DFT results

PBE predicts that HfNbO4 in Cmmm (fixed NbTiO4 cell) has a mean NN distance of 2.000 Å and a mean bond length between the Hf site and its 6 nearest neighbours of 2.027 Å. rev-vdW-DF2 predicts that Ge2Ga2Te5 in P-3m1 (ε_biax = +2.4% in the (0001) plane, all other strains zero) has a mean NN distance of 2.874 Å, a minimum first-shell distance around Ge of 2.931 Å and a maximum first-shell bond length around germanium of 3.009 Å. r2SCAN predicts that Sn5SiGe6 in P31m (+1.5% shear, axes [1-100] and [11-20]) has a mean NN distance of 2.543 Å, a minimum first-shell distance around Ge of 2.418 Å and a maximum first-shell bond length around germanium of 2.684 Å. PBEsol predicts that Ti2Ta2NbCo5 in P4/mmm (+3% biaxial strain in the (110) plane, other dimensions held) has a mean NN distance of 2.591 Å and a minimum first-shell distance around Co of 2.509 Å. PBE gives ordered Ba0.5Sr0.5ZrO3 in P4/mmm (fixed BaSrTi2O6 cell) a mean NN distance of 2.149 Å and a mean bond length between the Zr site and its 6 nearest neighbours of 1.994 Å. PBE+D3(BJ) gives HfSSe in P3m1 (+1.5% shear, axes [0001] and [1-100]) a mean NN distance of 2.578 Å, a minimum first-shell distance around Hf of 2.534 Å and a maximum first-shell bond length around hafnium of 2.670 Å. r2SCAN predicts that gallium arsenide in R-3m (fixed GaP cell) has a mean NN distance of 2.356 Å and a mean bond length between the As site and its 4 nearest neighbours of 2.365 Å. LDA predicts that AlZnScO4 in R3m (ε_biax = +1.5% in the (0001) plane, all other strains zero) has a mean NN distance of 1.924 Å, a minimum first-shell distance around Zn of 1.943 Å and a maximum first-shell bond length around zinc of 1.980 Å. PBEsol gives PbCsBr2I in P4/mmm (ε = +1.6% along [110], all other strain components zero) a mean NN distance of 3.238 Å, a minimum first-shell distance around I of 3.141 Å and a maximum first-shell bond length around iodine of 3.141 Å. PBEsol gives IrRu in P4/mmm (+1.5% shear, axes [001] and [110]) a mean NN distance of 2.666 Å, a minimum first-shell distance around Ir of 2.666 Å and a maximum first-shell bond length around iridium of 2.707 Å. PBE predicts that ordered In0.25Ga0.25Sc0.5N in R3m (ε_biax = +3% in the (0001) plane, all other strains zero) has a mean NN distance of 2.102 Å, a minimum first-shell distance around Ga of 1.969 Å and a maximum first-shell bond length around gallium of 2.132 Å. PBEsol gives HfWCN in P3m1 (+1.5% uniaxial strain along [0001], other dimensions held) a mean NN distance of 2.214 Å, a minimum first-shell distance around W of 2.165 Å and a maximum first-shell bond length around tungsten of 2.195 Å.